Relaxed structures from a DFT study of Al substituting for Co at the coincidence interface of B20 CoSi(001) with N-terminated TiN(111)

They can include metastable forms and reference structures, such as a clean host or a free molecule. Learned potentials proposed many of the starting structures, and made any amorphous part.

A periodic cell (AlCo71N60Si72Ti45), relaxed in r2SCAN with the first 54 atoms held:
249
Lattice="8.7644 0 0 -4.3822 13.1466 0 0.7467 -0.1852 22.2947" pbc="T T T"
Ti 0.09 1.75 17.892
Ti 5.977 6.956 17.897
Ti 0.124 12.297 17.925
Ti 6.015 1.684 18.019
Ti 1.597 4.384 18.033
Ti 4.493 4.379 17.973
Ti 3.064 6.923 18.027
Ti 3.074 1.722 18.06
Ti 7.395 4.309 18.058
Ti 0.034 7.047 18.051
Ti 1.582 9.596 18.06
Ti 4.477 9.56 18.067
Ti -1.312 9.662 18.142
Ti -2.784 12.291 18.069
Ti 3.059 12.15 18.187
N 5.948 5.239 18.941
N 3.077 0.031 19.008
N 5.958 -0.015 18.958
N 1.532 2.603 18.969
N 4.574 2.638 19.04
N 7.462 2.602 19.043
N 3.011 5.203 19.038
N 0.084 5.272 19.012
N 8.906 0.105 19.114
N 4.559 7.703 19.064
N -1.406 7.953 19.092
N 0.186 10.664 19.104
N 1.567 7.877 19.211
N 3.033 10.432 19.178
N -2.846 10.471 19.238
Co 2.188 0.262 20.638
Si 5.327 7.133 20.629
Co -2.133 9.058 20.647
Co 2.132 9.245 20.639
Co 6.234 0.248 20.744
Si 5.294 2.733 20.652
Si 1.304 2.799 20.677
Si 0.887 11.247 20.675
Si -0.209 4.94 20.756
Co 2.172 4.979 20.778
Co 6.237 5.01 20.767
Si 1.281 7.085 20.806
Si -3.098 11.272 20.809
Si 8.546 0.301 20.894
Co 7.627 2.656 21.034
Co 3.392 11.308 21.538
Si 4.17 0.264 21.617
Si -0.113 9.065 21.648
Si 4.188 4.735 21.657
Co -0.956 6.961 21.7
Si 4.215 9.076 21.666
Co 3.294 2.582 21.787
Co 3.347 6.999 21.851
Co -1.056 11.274 21.852
Co 0.277 1.768 0.301
Co 4.824 1.875 0.505
Si 5.756 4.082 0.535
Si 1.228 4.105 0.635
Co 0.411 6.205 0.631
Co 4.813 10.546 0.624
Co 0.454 10.61 0.634
Si 1.316 12.82 0.607
Si -3.143 12.87 0.631
Co 4.82 6.248 0.672
Si 5.691 8.433 0.672
Si 1.282 8.494 0.717
Si 7.015 1.872 1.278
Si 2.675 1.846 1.479
Co -0.85 3.961 1.534
Co 3.583 4.002 1.541
Si -1.695 6.207 1.455
Si 2.661 10.672 1.466
Co 3.536 12.781 1.521
Si 2.684 6.242 1.553
Co -0.827 8.384 1.574
Co 3.562 8.416 1.596
Si -1.69 10.613 1.569
Co -0.827 12.783 1.551
Co 1.328 0.55 2.786
Co 5.734 0.556 2.763
Si 0.458 2.659 2.799
Si 4.886 2.669 2.799
Co 1.338 4.907 2.799
Co 5.744 4.902 2.779
Co 1.35 9.332 2.844
Co 5.728 9.31 2.845
Si 0.485 7.062 2.87
Si 4.883 7.06 2.868
Si 0.488 11.467 2.871
Si 4.854 11.455 2.858
Si 7.854 0.502 3.635
Si -0.889 4.864 3.65
Si 3.492 0.49 3.662
Co 2.608 2.714 3.679
Co 6.998 2.71 3.687
Si 3.501 4.864 3.657
Co -1.752 7.11 3.722
Co 2.62 7.12 3.732
Si -0.883 9.256 3.711
Si 3.485 9.278 3.707
Co -1.758 11.493 3.746
Co 2.628 11.505 3.725
Co 0.429 1.808 4.959
Co 4.823 1.801 4.964
Si 5.686 4.035 5.002
Si 1.298 4.056 4.999
Co 0.436 6.203 4.995
Co 4.819 6.192 4.981
Co 0.429 10.6 5.021
Co 4.809 10.593 5.028
Si -3.096 12.808 5.021
Si 1.299 12.806 5.048
Si 5.699 8.445 5.057
Si 1.305 8.452 5.065
Si 2.678 1.848 5.806
Si 7.051 1.851 5.838
Si -1.689 6.249 5.842
Si 2.68 6.253 5.845
Co -0.847 4.002 5.871
Co 3.545 3.983 5.854
Co -0.825 8.405 5.937
Co 3.539 8.408 5.916
Si -1.679 10.63 5.912
Si 2.657 10.654 5.904
Co -0.833 12.733 5.907
Co 3.529 12.758 5.911
Co 1.363 0.527 7.126
Si 0.507 2.706 7.123
Co 1.37 4.928 7.139
Co 5.762 4.887 7.122
Co 5.738 0.519 7.161
Si 4.871 2.646 7.227
Si 4.881 7.059 7.161
Co 5.801 9.312 7.187
Co 1.348 9.351 7.178
Si 4.866 11.451 7.242
Si 0.509 7.105 7.264
Si 0.454 11.441 7.459
Si 3.523 0.532 7.956
Co 2.658 2.712 8.036
Si 3.486 4.819 7.985
Co -1.739 7.055 8.04
Si 7.816 0.452 8.059
Co 7.003 2.753 8.098
Si -0.877 4.873 8.05
Co 2.619 7.104 8.083
Si 3.428 9.206 8.085
Si -0.793 9.22 8.185
Co -1.72 11.483 8.337
Co 2.514 11.523 8.393
Co 0.411 1.88 9.137
Co 4.801 6.106 9.169
Co 4.762 10.519 9.241
Co 0.504 6.167 9.318
Si 5.618 8.32 9.345
Si -3.164 12.924 9.296
Co 4.768 1.699 9.433
Si 5.66 4.014 9.359
Si 1.342 4.081 9.352
Co 0.283 10.505 9.996
Si 7.165 1.867 10.216
Si 2.743 6.036 10.224
Co -1.066 8.087 10.249
Si 1.49 12.865 10.156
Co 3.615 8.143 10.25
Si 1.247 8.173 10.285
Al -0.891 12.727 10.347
Si 2.291 2.017 10.36
Co 3.607 3.879 10.373
Co -0.675 4.075 10.377
Si 6.769 5.972 10.396
Si -2.058 10.183 10.398
Si 2.768 10.336 10.352
Co 3.728 12.862 10.358
N 7.373 2.648 11.801
N 3.026 5.245 11.823
N 4.484 2.679 11.911
N 0.049 5.167 11.946
N 8.916 -0.056 12.022
N 1.626 2.47 11.96
N 6.015 5.423 11.968
N 1.536 7.855 12.027
N 4.465 7.932 11.993
N -2.728 10.491 11.984
N 0.121 10.552 12.003
N 1.54 13.036 11.979
N 3.055 -0.046 12.077
N -1.352 7.883 12.091
N 2.968 10.517 12.066
Ti 0.139 3.485 12.905
Ti 7.439 0.844 12.952
Ti 4.506 0.973 12.97
Ti 3.04 3.516 12.979
Ti 5.924 3.554 12.969
Ti 1.51 6.088 13.01
Ti 4.516 6.203 12.982
Ti 3.048 8.736 13.013
Ti 0.087 8.823 12.965
Ti 4.51 11.404 12.97
Ti 1.573 0.816 13.097
Ti -1.316 6.168 13.121
Ti 5.945 8.736 13.071
Ti -1.316 11.388 13.125
Ti 1.538 11.393 13.136
N 5.967 1.76 14.234
N 4.492 4.405 14.239
N 0.1 1.722 14.279
N 3.058 1.746 14.288
N 1.561 4.342 14.253
N 7.428 4.353 14.266
N 0.134 6.994 14.336
N 3.011 6.999 14.288
N 5.944 7.022 14.318
N -1.335 9.637 14.349
N 4.489 9.636 14.329
N -2.817 12.228 14.336
N 3.051 12.254 14.307
N 1.561 9.618 14.365
N 0.121 12.263 14.36
Ti 7.413 2.635 15.436
Ti 3.043 -0.003 15.527
Ti 5.981 0.019 15.495
Ti 1.581 2.611 15.482
Ti 4.506 2.628 15.481
Ti 0.114 5.211 15.544
Ti 3.04 5.249 15.468
Ti 5.951 5.269 15.483
Ti -1.328 7.916 15.531
Ti 1.572 7.876 15.538
Ti 4.467 7.869 15.539
Ti 8.87 -0.063 15.554
Ti -2.81 10.499 15.579
Ti 0.112 10.49 15.582
Ti 3.055 10.493 15.58
N 1.588 0.861 16.736
N 4.508 0.907 16.714
N 7.424 0.866 16.696
N 0.106 3.5 16.688
N 3.03 3.493 16.705
N 5.971 3.494 16.678
N -1.324 6.126 16.709
N 1.56 6.124 16.737
N 4.477 6.102 16.709
N 3.03 8.727 16.8
N 0.11 8.777 16.8
N 5.963 8.769 16.765
N -1.36 11.384 16.773
N 1.613 11.386 16.753
N 4.494 11.363 16.823

A periodic cell (AlCo71N60Si72Ti45), relaxed in r2SCAN with the first 54 atoms held:
249
Lattice="8.7644 0 0 -4.3822 13.1466 0 0.7467 -0.1852 22.2947" pbc="T T T"
Ti 0.09 1.75 17.892
Ti 5.977 6.956 17.897
Ti 0.124 12.297 17.925
Ti 6.015 1.684 18.019
Ti 1.597 4.384 18.033
Ti 4.493 4.379 17.973
Ti 3.064 6.923 18.027
Ti 3.074 1.722 18.06
Ti 7.395 4.309 18.058
Ti 0.034 7.047 18.051
Ti 1.582 9.596 18.06
Ti 4.477 9.56 18.067
Ti -1.312 9.662 18.142
Ti -2.784 12.291 18.069
Ti 3.059 12.15 18.187
N 5.948 5.239 18.941
N 3.077 0.031 19.008
N 5.958 -0.015 18.958
N 1.532 2.603 18.969
N 4.574 2.638 19.04
N 7.462 2.602 19.043
N 3.011 5.203 19.038
N 0.084 5.272 19.012
N 8.906 0.105 19.114
N 4.559 7.703 19.064
N -1.406 7.953 19.092
N 0.186 10.664 19.104
N 1.567 7.877 19.211
N 3.033 10.432 19.178
N -2.846 10.471 19.238
Co 2.188 0.262 20.638
Si 5.327 7.133 20.629
Co -2.133 9.058 20.647
Co 2.132 9.245 20.639
Co 6.234 0.248 20.744
Si 5.294 2.733 20.652
Si 1.304 2.799 20.677
Si 0.887 11.247 20.675
Si -0.209 4.94 20.756
Co 2.172 4.979 20.778
Co 6.237 5.01 20.767
Si 1.281 7.085 20.806
Si -3.098 11.272 20.809
Si 8.546 0.301 20.894
Co 7.627 2.656 21.034
Co 3.392 11.308 21.538
Si 4.17 0.264 21.617
Si -0.113 9.065 21.648
Si 4.188 4.735 21.657
Co -0.956 6.961 21.7
Si 4.215 9.076 21.666
Co 3.294 2.582 21.787
Co 3.347 6.999 21.851
Co -1.056 11.274 21.852
Co 0.27 1.767 0.301
Co 4.814 1.872 0.512
Si 5.747 4.076 0.539
Si 1.22 4.1 0.639
Co 0.405 6.2 0.632
Co 4.808 10.546 0.626
Co 0.446 10.607 0.637
Si 1.307 12.818 0.61
Si -3.149 12.869 0.632
Co 4.813 6.244 0.676
Si 5.685 8.429 0.673
Si 1.276 8.489 0.719
Si 7.006 1.866 1.285
Si 2.662 1.843 1.484
Co -0.86 3.953 1.538
Co 3.571 3.996 1.545
Si -1.704 6.199 1.456
Si 2.651 10.668 1.467
Co 3.526 12.778 1.52
Si 2.672 6.235 1.556
Co -0.835 8.378 1.575
Co 3.553 8.41 1.596
Si -1.701 10.61 1.572
Co -0.84 12.78 1.556
Co 1.314 0.546 2.791
Co 5.714 0.551 2.768
Si 0.443 2.653 2.812
Si 4.866 2.661 2.81
Co 1.324 4.898 2.806
Co 5.729 4.894 2.784
Co 1.333 9.324 2.844
Co 5.713 9.305 2.845
Si 0.469 7.051 2.875
Si 4.867 7.051 2.872
Si 0.469 11.461 2.875
Si 4.839 11.452 2.859
Si 7.835 0.496 3.635
Si 3.47 0.48 3.678
Co 2.589 2.701 3.696
Co 6.978 2.701 3.697
Si -0.906 4.853 3.657
Si 3.481 4.85 3.665
Co -1.768 7.102 3.727
Co 2.602 7.107 3.737
Si -0.902 9.247 3.713
Si 3.466 9.268 3.702
Co 2.606 11.501 3.72
Co -1.778 11.489 3.755
Co 0.402 1.792 4.973
Co 4.795 1.788 4.982
Si 1.274 4.035 5.015
Si 5.662 4.022 5.009
Co 0.417 6.189 5.003
Co 4.796 6.18 4.984
Co 0.406 10.588 5.022
Co 4.782 10.587 5.023
Si -3.114 12.804 5.036
Si 1.28 8.437 5.071
Si 5.676 8.435 5.053
Si 1.266 12.796 5.063
Si 2.651 1.825 5.845
Si 7.02 1.832 5.848
Si -1.711 6.241 5.849
Co -0.866 3.99 5.876
Co 3.517 3.961 5.869
Si 2.656 6.231 5.854
Co -0.845 8.396 5.947
Co 3.514 8.391 5.905
Si -1.709 10.62 5.914
Si 2.627 10.631 5.876
Co -0.861 12.736 5.944
Co 3.492 12.742 5.902
Co 5.732 4.882 7.121
Co 1.324 0.512 7.15
Co 5.694 0.494 7.196
Si 4.83 2.626 7.228
Si 0.462 2.671 7.171
Co 1.341 4.9 7.154
Si 4.854 7.052 7.166
Co 5.741 9.294 7.183
Co 1.344 9.35 7.192
Si 4.843 11.453 7.224
Si 0.484 7.09 7.274
Si 0.426 11.419 7.437
Si 3.452 4.789 8.003
Si -0.901 4.87 8.043
Si 7.758 0.412 8.053
Si 3.463 0.459 8.104
Co 2.607 2.674 8.098
Co 6.988 2.763 8.056
Co -1.774 7.049 8.053
Co 2.596 7.078 8.083
Si 3.431 9.179 8.071
Si -0.839 9.208 8.189
Co -1.762 11.401 8.198
Co 2.385 11.566 8.586
Co 0.293 1.751 9.199
Co 4.773 6.1 9.165
Co 4.708 10.587 9.235
Si 5.637 4.035 9.349
Co 0.477 6.137 9.323
Co 4.809 1.82 9.408
Si 1.311 4.029 9.38
Si 5.615 8.38 9.368
Si -3.159 12.827 9.351
Co 0.258 10.435 9.992
Si 1.083 12.847 10.065
Si 7.023 1.969 10.208
Si 2.714 5.99 10.22
Co 3.608 8.091 10.241
Co -1.11 8.101 10.261
Si 1.188 8.088 10.305
Si 2.618 10.094 10.302
Co -1.144 12.858 10.288
Si 2.282 1.854 10.354
Co 3.564 3.831 10.399
Co -0.696 4.074 10.38
Si 6.752 5.982 10.387
Si -2.069 10.395 10.385
Al 3.506 12.394 10.745
N 6.107 -0.092 11.793
N 7.379 2.641 11.813
N 3.019 5.234 11.826
N 1.625 2.46 11.932
N 4.487 2.695 11.889
N 0.051 5.169 11.95
N 3.057 10.644 11.926
N 6.016 5.422 11.964
N 1.531 7.845 12.041
N 4.475 7.931 11.979
N -2.739 10.494 12.013
N 0.193 10.536 11.984
N 8.911 -0.078 12.099
N 3.063 0.001 12.077
N -1.343 7.885 12.096
Ti 4.536 0.974 12.905
Ti 0.141 3.487 12.896
Ti 3.042 3.497 12.991
Ti 5.932 3.566 12.977
Ti 1.518 6.086 13.021
Ti 4.513 6.206 12.97
Ti 0.1 8.832 12.976
Ti 3.066 8.762 12.969
Ti -1.269 11.443 12.977
Ti 1.581 0.828 13.089
Ti 7.449 0.879 13.083
Ti -1.31 6.169 13.12
Ti 5.966 8.744 13.051
Ti 1.584 11.396 13.115
Ti 4.575 11.371 13.143
N 5.958 1.762 14.231
N 4.492 4.412 14.237
N 0.12 1.731 14.291
N 3.078 1.754 14.276
N 1.568 4.345 14.254
N 7.43 4.356 14.267
N 0.136 7 14.337
N 3.017 7.011 14.275
N 5.951 7.025 14.314
N -1.325 9.642 14.346
N 1.588 9.638 14.33
N 4.493 9.63 14.327
N 0.143 12.269 14.316
N 3.058 12.253 14.329
N -2.776 12.233 14.352
Ti 7.418 2.646 15.447
Ti 3.058 -0.01 15.497
Ti 5.99 0.022 15.496
Ti 1.577 2.617 15.475
Ti 4.531 2.618 15.468
Ti 0.117 5.216 15.542
Ti 3.045 5.252 15.47
Ti 5.95 5.271 15.482
Ti -1.32 7.9 15.537
Ti 1.575 7.89 15.527
Ti 4.47 7.891 15.519
Ti 8.873 -0.053 15.577
Ti -2.786 10.492 15.585
Ti 0.118 10.501 15.55
Ti 3.052 10.507 15.585
N 1.603 0.861 16.734
N 4.508 0.905 16.711
N 7.425 0.866 16.703
N 0.114 3.503 16.693
N 3.035 3.499 16.698
N 5.971 3.499 16.683
N -1.322 6.129 16.71
N 1.564 6.132 16.733
N 4.479 6.107 16.704
N 1.61 11.388 16.75
N 3.033 8.73 16.797
N 0.112 8.784 16.792
N 5.968 8.771 16.765
N -1.35 11.389 16.768
N 4.504 11.362 16.824

A periodic cell (AlCo71N60Si72Ti45), relaxed in r2SCAN with the first 54 atoms held:
249
Lattice="8.7644 0 0 -4.3822 13.1466 0 0.7467 -0.1852 22.2947" pbc="T T T"
Ti 0.09 1.75 17.892
Ti 5.977 6.956 17.897
Ti 0.124 12.297 17.925
Ti 6.015 1.684 18.019
Ti 1.597 4.384 18.033
Ti 4.493 4.379 17.973
Ti 3.064 6.923 18.027
Ti 3.074 1.722 18.06
Ti 7.395 4.309 18.058
Ti 0.034 7.047 18.051
Ti 1.582 9.596 18.06
Ti 4.477 9.56 18.067
Ti -1.312 9.662 18.142
Ti -2.784 12.291 18.069
Ti 3.059 12.15 18.187
N 5.948 5.239 18.941
N 3.077 0.031 19.008
N 5.958 -0.015 18.958
N 1.532 2.603 18.969
N 4.574 2.638 19.04
N 7.462 2.602 19.043
N 3.011 5.203 19.038
N 0.084 5.272 19.012
N 8.906 0.105 19.114
N 4.559 7.703 19.064
N -1.406 7.953 19.092
N 0.186 10.664 19.104
N 1.567 7.877 19.211
N 3.033 10.432 19.178
N -2.846 10.471 19.238
Co 2.188 0.262 20.638
Si 5.327 7.133 20.629
Co -2.133 9.058 20.647
Co 2.132 9.245 20.639
Co 6.234 0.248 20.744
Si 5.294 2.733 20.652
Si 1.304 2.799 20.677
Si 0.887 11.247 20.675
Si -0.209 4.94 20.756
Co 2.172 4.979 20.778
Co 6.237 5.01 20.767
Si 1.281 7.085 20.806
Si -3.098 11.272 20.809
Si 8.546 0.301 20.894
Co 7.627 2.656 21.034
Co 3.392 11.308 21.538
Si 4.17 0.264 21.617
Si -0.113 9.065 21.648
Si 4.188 4.735 21.657
Co -0.956 6.961 21.7
Si 4.215 9.076 21.666
Co 3.294 2.582 21.787
Co 3.347 6.999 21.851
Co -1.056 11.274 21.852
Co 0.274 1.773 0.301
Co 4.822 1.88 0.507
Si 5.756 4.086 0.539
Si 1.228 4.108 0.639
Co 0.411 6.207 0.634
Co 4.811 10.549 0.624
Co 0.452 10.613 0.633
Si 1.314 12.826 0.607
Si -3.144 12.877 0.629
Co 4.819 6.249 0.675
Si 5.689 8.434 0.67
Si 1.281 8.496 0.716
Si 7.014 1.883 1.279
Si 2.674 1.857 1.483
Co -0.851 3.97 1.542
Co 3.581 4.01 1.546
Si -1.695 6.211 1.458
Si 2.658 10.678 1.463
Co 3.531 12.792 1.517
Si 2.682 6.245 1.556
Co -0.828 8.386 1.573
Co 3.559 8.418 1.595
Si -1.692 10.618 1.567
Co -0.832 12.793 1.551
Co 1.322 0.566 2.781
Co 5.729 0.57 2.759
Si 0.457 2.674 2.809
Si 4.884 2.683 2.805
Co 1.336 4.916 2.809
Co 5.744 4.913 2.789
Co 1.343 9.337 2.84
Co 5.722 9.314 2.838
Si 4.849 11.469 2.845
Si 0.482 7.066 2.877
Si 4.88 7.063 2.872
Si 0.483 11.479 2.863
Si 7.85 0.52 3.631
Si 3.485 0.508 3.665
Co 2.605 2.728 3.689
Co 6.995 2.726 3.695
Si -0.889 4.875 3.663
Si 3.501 4.874 3.669
Co -1.751 7.116 3.729
Co 2.618 7.123 3.737
Si -0.888 9.264 3.701
Si 3.474 9.286 3.697
Co -1.768 11.513 3.731
Co 2.617 11.523 3.713
Co 0.422 1.825 4.969
Co 4.817 1.819 4.969
Si 5.688 4.048 5.018
Si 1.296 4.067 5.015
Co 0.433 6.218 5.016
Co 4.823 6.206 4.998
Si 5.683 8.452 5.036
Co 0.423 10.613 5.005
Co 4.793 10.612 5
Si -3.101 12.837 5.022
Si 1.287 12.828 5.045
Si 1.297 8.457 5.064
Si 2.674 1.86 5.833
Si 7.05 1.866 5.847
Co -0.845 4.021 5.891
Co 3.544 3.995 5.868
Si -1.683 6.268 5.872
Si 2.676 6.268 5.86
Co -0.834 8.398 5.932
Co 3.53 8.421 5.908
Si -1.702 10.659 5.861
Si 2.645 10.663 5.876
Co -0.848 12.779 5.91
Co 3.51 12.776 5.901
Co 1.354 0.548 7.146
Co 5.784 4.917 7.136
Co 5.753 9.338 7.137
Co 5.735 0.532 7.168
Si 4.857 2.633 7.215
Si 0.505 2.709 7.152
Co 1.364 4.94 7.153
Si 4.89 7.091 7.182
Co 1.337 9.374 7.174
Si 4.851 11.494 7.191
Si 0.497 7.129 7.318
Si 0.46 11.485 7.376
Si 3.477 4.841 7.984
Si -0.821 9.367 8.04
Si 7.806 0.443 8.082
Si 3.496 0.486 8.086
Co 2.657 2.719 8.074
Co 7.014 2.762 8.083
Si -0.848 4.885 8.079
Co 2.627 7.123 8.1
Si 3.408 9.234 8.067
Co -1.766 11.48 8.103
Co -1.723 7.126 8.237
Co 2.444 11.549 8.444
Co 0.394 1.859 9.165
Co 4.804 6.113 9.17
Co 4.739 10.6 9.192
Si 5.567 3.953 9.297
Si 5.611 8.518 9.27
Co 4.824 1.776 9.42
Si 1.366 4.068 9.383
Co 0.527 6.202 9.376
Si -3.147 12.884 9.388
Co 0.281 10.35 10.024
Si 1.223 12.826 10.148
Si 7.107 1.847 10.211
Si 2.79 6.025 10.245
Si 2.34 1.864 10.347
Al -0.893 8.138 10.311
Si 1.501 8.179 10.294
Co 3.72 8.151 10.262
Co -1.088 12.834 10.26
Co 3.573 3.829 10.413
Co -0.65 4.018 10.356
Si 6.642 5.715 10.421
Si 2.806 10.357 10.364
Si -2.08 10.675 10.37
Co 3.635 12.866 10.376
N 7.369 2.635 11.796
N 3.033 5.243 11.844
N 1.638 2.456 11.925
N 4.485 2.693 11.894
N 0.035 5.17 11.935
N 1.592 13.006 11.926
N 8.913 -0.066 12.015
N 5.993 5.382 12.014
N 4.481 7.905 12.007
N -2.738 10.485 11.999
N 0.166 10.46 12.014
N 3.047 -0.012 12.072
N -1.341 7.873 12.065
N 1.51 7.854 12.061
N 2.996 10.518 12.074
Ti 7.442 0.831 12.946
Ti 4.511 0.957 12.887
Ti 0.145 3.467 12.876
Ti 3.036 3.498 12.996
Ti 5.93 3.53 13.001
Ti 1.515 6.083 13.018
Ti 4.506 6.191 13.028
Ti 3.056 8.733 12.991
Ti -1.283 11.427 12.992
Ti 4.527 11.406 13.013
Ti 1.578 0.82 13.093
Ti -1.307 6.141 13.125
Ti 5.946 8.745 13.057
Ti 0.108 8.806 13.099
Ti 1.553 11.365 13.138
N 5.961 1.746 14.223
N 1.562 4.333 14.25
N 0.102 1.721 14.273
N 3.068 1.741 14.28
N 7.43 4.343 14.266
N 4.489 4.393 14.253
N 0.129 6.986 14.342
N 3.009 6.995 14.301
N 5.953 7.022 14.318
N 4.493 9.627 14.328
N -2.804 12.224 14.333
N 0.123 12.25 14.337
N 3.056 12.253 14.308
N -1.344 9.641 14.353
N 1.578 9.615 14.372
Ti 7.423 2.64 15.438
Ti 3.05 -0.009 15.505
Ti 5.984 0.029 15.481
Ti 1.577 2.61 15.481
Ti 4.512 2.616 15.477
Ti 0.112 5.209 15.536
Ti 3.04 5.239 15.477
Ti 5.949 5.263 15.49
Ti -1.337 7.891 15.547
Ti 4.471 7.871 15.537
Ti 8.866 -0.063 15.564
Ti 1.576 7.867 15.553
Ti -2.79 10.49 15.569
Ti 0.102 10.497 15.58
Ti 3.049 10.486 15.578
N 1.592 0.857 16.73
N 4.506 0.902 16.71
N 7.425 0.862 16.693
N 0.11 3.493 16.689
N 3.031 3.487 16.704
N 5.971 3.488 16.679
N -1.323 6.119 16.716
N 1.562 6.12 16.742
N 4.476 6.099 16.712
N 3.032 8.724 16.804
N 0.109 8.777 16.8
N 5.961 8.771 16.767
N -1.36 11.388 16.773
N 1.613 11.384 16.751
N 4.497 11.366 16.816
